Computed values

Formula & Space group & Case & Functional & Remark & Result \\
\hline
tetragonal Mg5 Zn4 & #139 & - & PBEsol & - & density of states within about 0.4 eV of the Fermi level 0.351 states/eV per atom \\
tetragonal Cd1 Cs2 Ge1 S4 & #82 & - & SCAN+rVV10 & doubtful: it includes the strain energy of another functional's geometry & energy of formation -1.04 eV/atom \\
CaVGe3 & P63/mmc & (10-10) surface, 5.3 Å film & HSE06 & doubtful: it includes the strain energy of another functional's geometry & surface energy 0.98 J/m2 \\
orthorhombic Ba2 Cu1 O3 & #71 & (100)-oriented surface, d_slab = 7.5 Å & r2SCAN+rVV10 & - & density of states within about 0.2 eV of the Fermi level 0.240 states/eV per atom \\
BaRuO4F & C2/m & - & PBEsol+DMFT & - & largest lasting moment of a d shell in the paramagnet 0.534 μB; largest instantaneous moment of a d shell 1.719 μB \\
Ge5Te6 & C2/m & - & r2SCAN & - & volume 27.6 Å³/atom \\
monoclinic As1 Se5 Y6 & #12 & (010)-oriented surface, d_slab = 12.1 Å & GAM & - & work function 2.89 eV \\
orthorhombic Ca1 Hg1 P2 Sr1 & #36 & - & r2SCAN+D4 & - & theoretical smallest direct gap 0.864 eV \\
cubic Ag1 Al1 Ba1 H6 & #216 & Ga_{Al} center, 1 of 4 replaced & PBEsol & doubtful & substitution energy 0.64 eV \\
rhombohedral Cu1 Ru3 Ta2 Ti2 & #160 & (11-20)-oriented surface, d_slab = 4.4 Å & PBEsol & - & surface energy 2.31 J/m2 \\
monoclinic Bi2 Cl1 S4 Sc1 & #12 & (010)-oriented surface, d_slab = 7.8 Å & HSE06 & - & ionization energy 6.87 eV \\
monoclinic Sc3 Si1 Te2 & #12 & (010)-oriented surface, d_slab = 12.0 Å & HSE12 & - & work function 3.58 eV \\